Simulation summary

| Crystal | Symmetry | Theory | E_form [eV atom⁻¹] |
|---|---|---|---|
| intermetallic AgHg3 | Pm-3m | r²SCAN | 0.10 |